1. the reaction cyclo[C(CC)CCC(CH)CHCH]* → cyclo[C(C)CCC(CC)CHCH]* + H* on Ru(10-15): harmonic transition-state theory on rev-vdW-DF2 (remark: this method missed its lab check on barriers) log10(k1/s⁻¹), forward step, T = 200 °C 5.7, log10(k1/s⁻¹), forward step, T = 300 °C 7.1, log10(k1/s⁻¹), forward step, T = 400 °C 8.0, log10(k_rev/s⁻¹) at 300 °C, per site at unit coverages 7.4